First-principles data

crystal	symmetry	theory	theoretical band gap Eg [eV]
Sc5Rh3S12	R-3	DFT-r2SCAN	1.38
K2SO3	P-3m1	r2SCAN+rVV10	5.32
MnTiSe2	P-3m1	DFT-HSE06	1.24
NaMn3O6	P2_1/m	r2SCAN+U	1.16
RbBeP	Pmn2_1	r2SCAN+rVV10	1.35
NaSbO2(OH)2	Fdd2	r2SCAN+rVV10	2.40
Lu3Y2P4	P-3m1	DFT-PBE	0.00
Li3Ni4Al3O10	P2/m	r2SCAN+U	3.70